DFT results

Crystal	Symmetry	System	Functional	Remark	Result
cubic bismuth rhodium sulfide BiRhS	P213	-	HSE	-	hole Fermi surface complexity factor (HSE06) 5.9; HSE06 hole effective mass along the lightest direction 0.38 m₀; maximum effective mass of holes over all directions with the HSE06 hybrid functional 0.38 m₀; minimum vertical separation between the two highest valence bands near the VBM (HSE06) 0.43 eV; assured N_v*K* for holes (HSE06) 5.9; assured hole density-of-states effective mass (HSE06) 1.25 m₀
Cd5TeS4	I-4	-	the study of doping limits (r2SCAN+rVV10, against HSE06's band edges)	-	p-type pinning energy relative to the VBM 0.07 eV; n-type doping limit below the CBM -0.73 eV
LuOs3B2	P6/mmm	(10-10) surface	RPBE	-	DFT (RPBE) adsorption energy for N* -1.65 eV
inverse spinel Ga2FeO4	Imma	-	r2SCAN+U+rVV10	-	ρ_calc 5.94 g/cc; decomposition energy ΔE_d (compound minus competing phases) 15 meV atom⁻¹
NaCl-type ThGe	-	-	GGA-PBEsol	-	bulk modulus B_0 94 GPa
orthorhombic sodium copper oxide NaCu2O2	Pnma	-	r²SCAN	-	mean atomic volume 11.8 Å^3/atom
orthorhombic strontium vanadium oxide SrV2O5	Pmmn	-	r2SCAN+rVV10	-	largest atomic magnetic moment 0.69 Bohr magnetons; net magnetization 0.00 T; FM stabilisation energy against the most favourable competing order -23 meV per magnetic atom
orthorhombic hafnium zirconium nitride HfZr2N	Cmc21	-	DFT-LDA	-	magnetic moment per atom 0.00 Bohr magnetons per atom
triclinic K2N2O5	P1	-	QSGW with the vertex	-	vertex-corrected QSGW band gap 7.85 eV; minimum direct band gap from QSGW with vertex corrections 7.89 eV
orthorhombic sodium iron oxide NaFe3O5	Cmcm	-	r2SCAN+U	-	bulk modulus B_0 146 GPa
orthorhombic intermetallic V3Zn	Cmmm	-	r²SCAN	the magnetic order is undecided	largest atomic magnetic moment 0.56 Bohr magnetons; net magnetization 0.00 T; absolute value of the spin polarization at E_F 0.00 %; FM stabilisation energy against the most favourable competing order -1 meV per magnetic atom
Ca2Co12P7	P-6	-	r²SCAN	-	formation energy -0.63 eV/atom
monoclinic iridium germanide Ir2Ge5	C2/c	-	r²SCAN	-	bulk modulus B_0 145 GPa
tetragonal intermetallic RhCuBe2	P4/mmm	(1 0 0) surface	r²SCAN	-	surface energy per unit area 2.23 J/m^2
InSiTe3	R-3	-	r2SCAN+rVV10	-	ρ_calc 5.58 g/cc; decomposition energy ΔE_d (compound minus competing phases) -39 meV atom⁻¹; cohesive energy E_c 3.29 eV/atom
KCuIn2Se4	Cmcm	(021) surface	r2SCAN+rVV10	perhaps lowered by a distortion	surface energy per unit area 0.37 J/m^2
pyrochlore Sn2Lu2O7	-	-	HSE	-	magnetic moment per atom 0.00 Bohr magnetons per atom
Y4Te3	Cmmm	-	r²SCAN	-	formation energy -1.23 eV/atom
triclinic PdBi24Te23Se24	P1	-	r2SCAN+rVV10	-	magnetic moment per atom 0.00 Bohr magnetons per atom
alpha-ZrSi	Pnma	dilute Lu solute	r²SCAN	-	enthalpy of solution of Lu substituting for Zr -1.54 eV; Zr-site substitutional solution enthalpy of Lu at solute saturation 0.14 eV; Lu_Zr defect relaxation volume ΔV_rel 3.3 Å³; E_b(Lu_Zr–vacancy) 0.03 eV
monoclinic rubidium tantalum nickel selenide Rb2TaNiSe4	C2/c	-	r2SCAN+rVV10	-	rigidity modulus 10 GPa; Young's modulus of elasticity 25 GPa
triclinic zinc nickel oxide ZnNi9O10	P-1	neutral Ni monovacancy (V_Ni)	r2SCAN+U	-	net moment change per monovacancy (ΔM_vac) 0.00 Bohr magnetons
Cu3GeSe4	I-42m	-	r²SCAN	-	formation energy -0.31 eV/atom
trigonal TiPbTeO6	P-31c	-	r²SCAN	-	bulk modulus B_0 105 GPa